{"formula": "MgZn5Ti12O30", "sg": "Pm, No. 6", "xc": "DFT-r2SCAN", "energy of formation [eV/atom]": -3.0}
{"formula": "γ-CuBr", "sg": "F-43m", "case": "(210) surface", "xc": "r2SCAN+rVV10", "surface energy [J/m2]": 0.3}